Calculated properties

When AcSCl (space group F4̄3m) ((111) biaxial strain, ε_∥ = +1%, ε_⊥ = 0) is calculated with HSE12, the calculated direct gap E_g,dir is 5.134 eV, the elastic strain energy is 2.122 meV/atom and the avg. in-plane stress (+ = tension) is 1.242 GPa.
We ran r²SCAN on HfVO₄ (space group I4₁md) (remark: without LO-TO splitting) and found that its ω_max(Γ) is 809 cm-1.